First-principles data

TaNbPt2Pd8 (space group C2/m, no. 12), uniaxial strain ∥ [100]: +1.5% / r2SCAN / longest Pt bond length in the first coordination shell 2.810 Å / strain averaged over the two transverse directions -0.559 %